| Crystal | Method | Remark | n-type barrier height [eV] | p-type barrier height [eV] |
|---|---|---|---|---|
| Pnma TiSi (210)/Fm-3m CaO (100) Schottky contact | r²SCAN+rVV10 with HSE06 band edges | this method failed a lab check: a barrier's change between two metals on one substrate | 1.55 | 3.77 |